Computed values

Within DFT-r2SCAN, a He interstitial in TiO2 [P-1] is found to have an Eb of one added He atom of -0.60 eV, a relaxation volume of one He interstitial of 9.5 Å^3 and a change in total magnetic moment of the cell on adding one He atom of 0.00 μB. Within DFT-r2SCAN, a He interstitial in Hf2Ta4Rh7GeSb5Te [P1] (remark: in a cell of 20 atoms) is found to have an Eb of one added He atom of -0.62 eV and a relaxation volume of one He interstitial of 2.8 Å^3. A He interstitial in NaYAgScO4 [P21/m] was studied in DFT-r2SCAN, where its Eb of one added He atom equals -0.88 eV and its relaxation volume of one He interstitial equals 3.0 Å^3. Within DFT-r2SCAN, a He interstitial in Na2RuO3 [C2/c] (remark: in a cell of 48 atoms) is found to have an Eb of one added He atom of -1.04 eV and a relaxation volume of one He interstitial of 5.8 Å^3. A He interstitial in Na2Ti4O9 [C2/m] was studied in DFT-r2SCAN, where its Eb of one added He atom equals -0.12 eV, its relaxation volume of one He interstitial equals 1.1 Å^3 and its change in total magnetic moment of the cell on adding one He atom equals 0.00 μB. A He interstitial in TaWN2 [C2/m] was studied in DFT-r2SCAN, where its Eb of one added He atom equals -1.26 eV, its relaxation volume of one He interstitial equals 1.7 Å^3 and its change in total magnetic moment of the cell on adding one He atom equals 0.00 μB. Within DFT-r2SCAN, a He interstitial in LaBiMnO6 [P-31c] is found to have an Eb of one added He atom of -0.61 eV, a relaxation volume of one He interstitial of -18.4 Å^3 and a change in total magnetic moment of the cell on adding one He atom of 0.00 μB. Within DFT-r2SCAN, a He interstitial in Gd2Zr2O7 [Fd-3m] is found to have an Eb of one added He atom of -1.01 eV, a relaxation volume of one He interstitial of 3.3 Å^3 and a change in total magnetic moment of the cell on adding one He atom of 0.00 μB. Interstitial He in delafossite CuScO2 [R-3m] was studied in DFT-r2SCAN, where its Eb of one added He atom equals -0.95 eV, its relaxation volume of one He interstitial equals 0.9 Å^3 and its change in total magnetic moment of the cell on adding one He atom equals 0.00 μB. Within DFT-r2SCAN, interstitial He in α-quartz-type GaAsO4 [P3121] is found to have an Eb of one added He atom of -0.56 eV, a relaxation volume of one He interstitial of 11.5 Å^3 and a change in total magnetic moment of the cell on adding one He atom of 0.00 μB. Within DFT-r2SCAN, interstitial He in CaSc8Pt10 [I4/m] is found to have an Eb of one added He atom of -0.63 eV, a relaxation volume of one He interstitial of 2.7 Å^3 and a change in total magnetic moment of the cell on adding one He atom of 0.00 μB. A He interstitial in Zr4Ta4N11 [C2/m] was studied in DFT-r2SCAN (remark: in a cell of 38 atoms), where its Eb of one added He atom equals -0.01 eV and its relaxation volume of one He interstitial equals 0.6 Å^3. Within DFT-r2SCAN, a He interstitial in Mg2Zr6N9 [C2/m] is found to have an Eb of one added He atom of -0.65 eV, a relaxation volume of one He interstitial of 1.7 Å^3 and a change in total magnetic moment of the cell on adding one He atom of 0.00 μB. A He interstitial in Na2Mg2NiGa4Al18Ti2O41 [Cm] was studied in DFT-r2SCAN, where its Eb of one added He atom equals -0.32 eV, its relaxation volume of one He interstitial equals 1.3 Å^3 and its change in total magnetic moment of the cell on adding one He atom equals 0.01 μB. Within DFT-r2SCAN, a He interstitial in Sr3Pd4H12 [P4/mmm] is found to have an Eb of one added He atom of -0.17 eV, a relaxation volume of one He interstitial of 1.4 Å^3 and a change in total magnetic moment of the cell on adding one He atom of 0.00 μB. Within DFT-r2SCAN, interstitial He in LuPaO4 [R-3m] is found to have an Eb of one added He atom of -0.99 eV, a relaxation volume of one He interstitial of 2.0 Å^3 and a change in total magnetic moment of the cell on adding one He atom of 0.00 μB. Within DFT-PBEsol, a He interstitial in SrSc2O4 [Fd-3m] is found to have an Eb of one added He atom of -0.86 eV, a relaxation volume of one He interstitial of 2.4 Å^3 and a change in total magnetic moment of the cell on adding one He atom of 0.00 μB. Within DFT-r2SCAN, a He interstitial in CaPd2O5 [Pbam] (remark: in a cell of 32 atoms) is found to have an Eb of one added He atom of -1.05 eV and a relaxation volume of one He interstitial of 5.6 Å^3. Within DFT-r2SCAN, a He interstitial in LuTi5Pt5AuGe6 [R3m] is found to have an Eb of one added He atom of -1.18 eV, a relaxation volume of one He interstitial of 2.8 Å^3 and a change in total magnetic moment of the cell on adding one He atom of 0.00 μB. Within DFT-r2SCAN, interstitial He in Lu6Hf2WC8 [P-31m] (remark: in a cell of 17 atoms) is found to have an Eb of one added He atom of -0.81 eV and a relaxation volume of one He interstitial of 3.9 Å^3. A He interstitial in NaNbN2 [R3] was studied in DFT-r2SCAN, where its Eb of one added He atom equals -0.05 eV, its relaxation volume of one He interstitial equals 0.8 Å^3 and its change in total magnetic moment of the cell on adding one He atom equals 0.00 μB. A He interstitial in Cd2InSbO6 [R3] was studied in DFT-r2SCAN (remark: in a cell of 20 atoms), where its Eb of one added He atom equals -0.84 eV and its relaxation volume of one He interstitial equals 4.0 Å^3. Within DFT-r2SCAN, a He interstitial in LaAsO4 [I41/amd] (remark: in a cell of 12 atoms) is found to have an Eb of one added He atom of -0.73 eV and a relaxation volume of one He interstitial of 2.5 Å^3. Within DFT-r2SCAN, a He interstitial in Zr2AlN [P63/mmc] is found to have an Eb of one added He atom of -2.08 eV, a relaxation volume of one He interstitial of 5.4 Å^3 and a change in total magnetic moment of the cell on adding one He atom of 0.00 μB.